Simulation summary

Compound & Symmetry & Case & Method & Largest lasting moment of a d shell in the paramagnet [μB] & Largest instantaneous moment of a d shell [μB] & Mass enhancement of the quasiparticles \\
\hline
iron gold antimonide FeAuSb4 & P2/m & -1.5% isotropic strain within the (001) plane & PBEsol+DMFT & 0.386 & 1.666 & 1.328 \\